Simulation summary

AlCuTi₂ in Pmmm, neutral Ti antisite on the Cu site (Ti_Cu), 32-atom supercell, referenced to the pure elements / r2SCAN meta-GGA / formation energy 0.5 eV
Al₂ScN₃ in Cm, neutral Al antisite on the Sc site (Al_Sc) (site 2 of 2), 36-atom supercell, referenced to the pure elements / DFT (PBEsol) / formation energy 0.3 eV
CuPd₃Y₄ in Pmm2, neutral Cu antisite on the Y site (Cu_Y) (next to 2 Cu and 5 Pd), 32-atom supercell, referenced to the pure elements / PET-OMAD-S (machine-learned potential) / formation energy 1.9 eV
Zn₅HgS₃Se₃ in Pm, neutral S antisite on the Se site (S_Se) (site 3 of 3), 24-atom supercell, referenced to the pure elements / HSE06 hybrid DFT (remark: doubtful: it includes the strain energy of another functional's geometry) / formation energy -0.2 eV
SrCa2Zn2Si2 in R-3m, neutral Ca interstitial, 28-atom cell, from the pure elements / HSE06 hybrid DFT (remark: doubtful: it includes the strain energy of another functional's geometry) / formation energy 2.1 eV
Mg2Pd in I41/amd, neutral Mg vacancy (14-fold site), 48-atom cell, Mg-rich / r²SCAN+SOC (remark: doubtful: it includes the strain energy of another functional's geometry) / formation energy 1.7 eV
ordered PbS₀.₃₇₅Se₀.₁₂₅Te₀.₅ in R3̄m, neutral Se antisite on the Pb site (Se_Pb) (next to 3 S and 3 Te), 32-atom supercell, referenced to the pure elements / DFT-LDA (remark: doubtful: it includes the strain energy of another functional's geometry) / formation energy 2.0 eV
SnNiPdTi in F4̄3m, neutral Ni antisite on the Pd site (Ni_Pd), 32-atom supercell, referenced to the pure elements / HSE06 hybrid DFT (remark: doubtful: it includes the strain energy of another functional's geometry) / formation energy 0.4 eV